Simulation summary

transition-state theory on ωB97M-V//r2SCAN+rVV10 run on amorphous SiO2 surface with an OH density of 4.1 nm⁻², reaction O-H* + Ru(chd)(CO)3 → O-Ru(CO)3(chd·H)* (Ru(chd)(CO)3 = tricarbonyl(1,3-cyclohexadiene)ruthenium) at a full inhibitor layer of bis(dimethylamino)dimethylsilane (bound by SiMe2(NMe2)2 + H* → SiC4H12N* + C2H7N; 2.1 per nm²), surface cell area 1.45 nm², p = 10 Pa (remark: not checked against measurements; from a constrained structure, not a true saddle; one patch of a glass that a learned potential made; the final products' energy is unknown; the slab has a lower form; with estimated vibrations) finished: log10(r_net / s⁻¹) per site at 150 °C, competing reactions neglected = -45.4, log10(r_net / s⁻¹) per site at 250 °C, competing reactions neglected = -37.1, log10(r_net / s⁻¹) per site at 350 °C, competing reactions neglected = -31.4
r2SCAN-D4//ωB97X-D3(BJ) run on the gas-phase dissociative electron attachment e⁻ + GaCl3(PMe3) → GaCl2(PMe3) + Cl⁻ (remark: not checked against measurements) finished: Eth (thermochemical, 0 K) = 0.85 eV
DFT (r2SCAN) run on interstitial O in amorphous In-Ga oxide (In:Ga = 1:2), at a site where it rests at charge 0 as a peroxide ion, with O bonded to Ga at 1.82 Å, and O bonded to Ga at 1.81 Å, Ga at 2.22 Å (remark: a learned potential made the glass; not checked against measurements, and a related check on crystals missed; the RPA puts such levels lower in energy; one site in one model; includes a lasting rearrangement of the glass) finished: E_CBM - E(-2/0) = 1.30 eV
r2SCAN with semicore states run on amorphous InGaZnO4 of low density (4.75 g/cm³), Ga atom (bonded to 4 O at 1.77 to 2.00 Å), defect-free, quenched sample 3 (remark: such values missed their lab check; a learned potential made the glass) finished: C_Q(⁷¹Ga) = 30.3 MHz
r2SCAN-D4//ωB97X-D3(BJ) run on gas-phase ion-pair formation e⁻ + CrO2HEt → CrO2Et⁺ + H⁻ + e⁻ (remark: not checked against measurements) finished: Eth (thermochemical, 0 K) = 10.55 eV
DFT (r2SCAN) run on rhombohedral Al2 O3 in R-3c, corundum phase, under uniaxial tensile stress in the [2-1-13] direction finished: dilatation at 1% applied strain in tension = 0.6 %, dilatation at 2.5% applied strain in tension = 1.5 %, dilatation at 5% applied strain in tension = 3.0 %, dilatation at 7.5% applied strain in tension = 4.6 %, dilatation at 8.8% applied strain in tension = 5.4 %, dilatation at 10% applied strain in tension = 6.2 %
r2SCAN+rVV10 run on initially bare monoclinic ZrO2(-111), after adsorbing 10.5 HBr per nm², 1.33 nm² cell (remark: a rebuilt layer, which a real surface needn't reach; from a provisional projection) finished: mean ICOHP in the unmodified structure for the back bonds to Zr that remain intact when surface O binds 2 added H and is lifted = -5.24 eV, post-modification average ICOHP of the intact back-bonds to Zr from a raised surface O coordinated to 2 added H = -3.41 eV
optB88-vdW on rev-vdW-DF2 geometries run on bare Co(0001) substrate, ordered monolayer of the alcohol C4H10O (R-OH → RO* + ½ H2, R = butyl), molecules packed at 4.76 per nm², 1 to a cell (remark: this kind of calculation missed its lab check; such changes were mostly too negative; noisy by about 0.05 eV) finished: Φ_coated − Φ_uncoated = -2.06 eV
DFT (r2SCAN) run on a Si vacancy near the interface of SiO2 on Si0.75Ge0.25(001) strained to Si, 8.9 Å into the Si0.75Ge0.25 from interface 2, at a site bonded to 1 Ge + 3 Si (remark: one site in one model; one charge is only metastable; not converged with the cell's size; the same calculation in HSE06 missed its lab check) finished: defect transition level (+2/+1) above EV of Si0.75Ge0.25 = -0.47 eV, defect transition level (+1/0) above EV of Si0.75Ge0.25 = -0.14 eV
B2GP-PLYP-D3(BJ)//ωB97X-D3(BJ) run on the gas-phase dissociative electron attachment e⁻ + FeCl2(CO) → FeCl(CO)⁻ + Cl (remark: not checked against measurements) finished: Eth (thermochemical, 0 K) = 2.31 eV
LAK on r2SCAN geometries run on amorphous InGaZnO_x (In/Ga/Zn molar ratio 3/1/2), Zn atom (bonded to 4 O; 3.38 Å from the defect) at an O vacancy holding two H (charge +2; as one H on metal and a hydroxyl; the missing O was bonded to 2 In and 1 Ga; nearest metals In at 2.1 Å, In at 2.4 Å, Ga at 2.4 Å, Ga at 3.2 Å and Zn at 3.5 Å) (remark: such values missed their lab check; a learned potential made the glass; the sign means little, as η is near 1) finished: ⁶⁷Zn NMR quadrupolar coupling parameter C_Q = 38.8 MHz
PBEsol on r2SCAN+rVV10 geometries run on Ruddlesden-Popper Sr3Hf2O7, stress-free, space group Cmc21, the ideal Ruddlesden-Popper cell's axes a ≤ b (remark: this method missed its lab check) finished: high-frequency dielectric constant along a = 4.22, high-frequency dielectric constant along b = 4.22, ε∞ (E ∥ c) = 4.20
PBE0-D3(BJ)/SMD//B3LYP-D4 run on aqueous Si(SiH3)2F-H + H2O reaction (Si-H cleavage, Si cluster model), extra explicit H2O: 3, medium: pure water, mechanism: associative (remark: this method missed its lab check; the change with temperature is unreliable) finished: base-10 logarithm of the per-bond Eyring rate (s⁻¹) in neat water at 80 °C = 2.1, base-10 logarithm of the per-bond Eyring rate (s⁻¹) in neat water at 160 °C = 2.5
DFT (r2SCAN) run on hexagonal O1 Zn1 in P6_3mc, wurtzite phase, under pure shear stress on the (11-22) plane in the [11-2-3] direction finished: small-strain shear modulus = 48 GPa
ωB97M-V/SMD//B3LYP-D4 run on aqueous cleavage of the Si-O bond of Si(OPO(OH)2)(OSiH3)2-OSiH3 (a cluster model of SiO2) by acid hydrolysis with H3O⁺, 3 extra explicit H2O, [etchant] = 1 M, associative pathway (remark: this method missed its lab check; the change with temperature is unreliable; probably too high, as the hydronium must stay beside the bond) finished: Gibbs free energy barrier at 80 °C (largest rise from the reactants or any preceding minimum) = 81.0 kJ/mol, lg(k/s⁻¹) per bond from Eyring theory at 80 °C and c(etchant) = 1 mol/L = 0.9, Gibbs free energy barrier at 160 °C (largest rise from the reactants or any preceding minimum) = 100.4 kJ/mol, lg(k/s⁻¹) per bond from Eyring theory at 160 °C and c(etchant) = 1 mol/L = 0.9
HISS run on diamond cubic Si in Fd-3m, In on Si's site next to a vacancy of Si, net spin 1 μB at charge 0 and 2 μB at charge -1 (remark: it has rearranged away from the named sites; the spin is unsure) finished: mass-weighted structural difference ΔQ = (Σ mi ΔR_i²)^½ between charge states 0 and -1 = 2.15 amu^½ Å, largest atomic displacement between the 0 and -1 charge states = 0.19 Å
HSE06+D3(BJ)//r2SCAN+rVV10 run on single Ir adatom on chlorinated monoclinic HfO2(-111), with 2.3 terminal Cl and 6.9 bridging Cl per nm², allowing chemical reaction with the surface (remark: the same calculation in r2SCAN+rVV10 missed its lab check; it reacts with the surface, and a lower structure may well be missing) finished: Eb = E_slab + E_atom − E_slab+atom = 3.83 eV
rev-vdW-DF2 run on sublimation Cu2(C10H21N2)2(s) → Cu2(C10H21N2)2(g) (C10H21N2 has SMILES CCC(C)N=C(C)[N-]C(C)CC), crystalline molecular solid, C2/c, 2 formula units per primitive unit cell, crystallographic disorder removed in the model (remark: this method missed its lab check on differences between like compounds; the crystal's structure is less sure, from a coarse mesh) finished: Δ_subE_ZPE = -0.5 kJ/mol
transition-state theory on HSE06-D3(BJ)//r2SCAN+rVV10 run on model native oxide of W: a-WO3, 4.1 OH nm⁻², reaction [C2H3O2]* + HfCl4 → Cl* + [C2H3O2]HfCl3 at a full inhibitor layer of acetic acid (bound by AcOH + OH* → C2H3O2* + H2O; 3.4 per nm²), surface cell area 1.46 nm², p = 10 Pa (remark: not checked against measurements; an unconfirmed saddle; one patch of a glass that a learned potential made; with estimated vibrations) finished: log10(r_net / s⁻¹) per site at 150 °C, competing reactions neglected = -13.7, log10(r_net / s⁻¹) per site at 250 °C, competing reactions neglected = -9.3, log10(r_net / s⁻¹) per site at 350 °C, competing reactions neglected = -7.9
r2SCAN-D4//PBE0-D3(BJ) run on gas-phase reaction PtO2 → Pt + O2 (remark: not checked against measurements; spin-orbit coupling is treated only roughly; a ground state's spin is unsure) finished: molar reaction enthalpy at 298 K = 357.8 kJ/mol
HSE06 on r2SCAN geometries run on cubic As1 In1 in F-43m, under uniaxial tension along [110], all other stress components relaxed (remark: on a coarse k-mesh that may miss the band edges) finished: energy gap Eg at the strain of maximum r2SCAN stress = 0.11 eV
HSE06 on r2SCAN+rVV10 geometries run on monoclinic (P21/c) Hf0.5Zr0.5O2 with Ca on 3.12% of the cation sites, compensating vacancies on 1.56% of the O sites and uncompensated vacancies on 1.56% of the O sites, stress-free, one quasi-random Zr16Hf15CaO62 cell (remark: not checked against measurements) finished: calculated VBM–CBM gap (counting any defect levels) = 2.43 eV
PBEsol on HSE06 geometries run on As1 Ga1, native arsenic interstitial (As_i), charge 0, spin 1/2, about Cs symmetry, nucleus: As with 3 Ga at 2.35 to 2.73 Å and 1 As at 2.38 Å, part of the defect and with the most spin finished: ⁷⁵As NQCC = -138 MHz, net unpaired spin inside the atomic Voronoi polyhedron = 0.339 electrons
DFT (r2SCAN) run on amorphous InGaZnO_x (In/Ga/Zn molar ratio 3/1/1), H atom (of a hydroxyl; nearest O at 0.969 and 2.01 Å; its O has Zn at 1.95 Å (which has 4 O), Zn at 2.03 Å (4 O), In at 2.18 Å (5 O)) at interstitial H (charge -1; as a hydroxyl; nearest metals Zn at 2.3 Å, Zn at 2.5 Å, In at 2.5 Å, In at 2.8 Å and Ga at 3.0 Å) (remark: such values missed their lab check, which had only other elements; a learned potential made the glass; metals trap two of the electrons, and in HSE06 such forms are almost never as stable as charge +1; includes a lasting rearrangement of the glass) finished: NQCC C_Q for ²H = 0.289 MHz, ηQ = 0.02